{"compound": "BiSbTe3", "space_group": "P2/m, monoclinic", "method": "r²SCAN+rVV10", "enthalpy of formation [eV/atom]": -0.2}
{"compound": "Pt2Sc", "space_group": "Fd-3m, cubic", "method": "G₀W₀@r²SCAN", "hot-electron lifetime at 2 eV (G0W0) [fs]": 3.4, "inelastic mean free path (IMFP) of 2 eV electrons from G₀W₀ [nm]": 1.0, "inelastic mean free path (IMFP) of 5 eV electrons from G₀W₀ [nm]": 0.41, "inelastic lifetime τ of 2 eV holes in the G0W0 approximation [fs]": 6.6, "G0W0 hole inelastic mean free path at 2 eV [nm]": 1.9}